Ru2Ir2Co (R3m), (11-20) surface, 9.3 Å film by DFT (PBEsol) → computed band gap 0.00 eV
NaRbS (P4/nmm), (1 0 0) slab, 9.3 Å thick by DFT (r2SCAN) → computed band gap 2.39 eV
Mo2SeTe3 (C2/m), sheet, 2 layers by DFT (PBEsol) → computed band gap 1.03 eV
NbAu2 (P6/mmm) by DFT-LDA → computed band gap 0.00 eV